Computed values

Q: What does MACE-MPA-0 (machine-learned potential) give for CaMgTi4O10 (Amm2) (remark: without LO-TO splitting)?
A: The maximum zone-center phonon frequency (no LO-TO splitting) is 955 cm-1.

Task: estimate the PBEsol result for tetragonal yttrium palladium telluride (YPd₅Te) (P4/mmm, No. 123) (remark: without LO-TO splitting).
Answer: maximum zone-center phonon frequency (no LO-TO splitting) 199 cm-1

Q: What does PBEsol give for rhombohedral rubidium lanthanum selenide (RbLaSe₂) (R3̄m, No. 166) (remark: without LO-TO splitting)?
A: The maximum zone-center phonon frequency (no LO-TO splitting) is 163 cm-1.

Q: What does PET-OMAD-S (machine-learned potential) give for Ag6InSn (P-6m2) (remark: without LO-TO splitting)?
A: The maximum zone-center phonon frequency (no LO-TO splitting) is 164 cm-1.

Q: What does r2SCAN+D3(BJ) give for orthorhombic Cl₈OPSb (Pnma, No. 62) (1 GPa) (remark: without LO-TO splitting)?
A: The maximum zone-center phonon frequency (no LO-TO splitting) is 1150 cm-1.

Task: estimate the SevenNet-l3i5 (machine-learned potential) result for rhombohedral lithium ruthenium oxide (LiRuO₃) (R3̄, No. 148) (remark: without LO-TO splitting).
Answer: maximum zone-center phonon frequency (no LO-TO splitting) 528 cm-1

Task: estimate the PBEsol result for rhombohedral lanthanum chromium hydride (LaCrH₆) (R3̄m, No. 166) (remark: not the ground state; without LO-TO splitting).
Answer: maximum zone-center phonon frequency (no LO-TO splitting) 1676 cm-1

Task: estimate the PET-OMat-S (machine-learned potential) result for trigonal indium gallium aluminum phosphide (In₂Ga₃Al₃P₈) (P3m1, No. 156) (remark: without LO-TO splitting).
Answer: maximum zone-center phonon frequency (no LO-TO splitting) 441 cm-1